Formula	Symmetry	Theory	Theoretical band gap [eV]
K2NiSe2	Immm	HSE06	1.98
TlSe-type InGaTe2	-	HSE06	0.00